Computed values

Crystal	Space group	Theory	Absorption cross section per particle volume (C_abs/V) for a small sphere immersed in water, 400 to 700 nm [μm²/μm³]	Absorption cross section per particle volume (C_abs/V) for a small sphere immersed in water, 700 to 1350 nm [μm²/μm³]
Zr2PdSi2	C2/m, monoclinic	r2SCAN meta-GGA	14	4.9